Simulation summary

When the (100) surface of Ta2NbGa2 (P4/mbm) (6.8 Å film) is calculated with WC, the workfunction is 4.10 eV.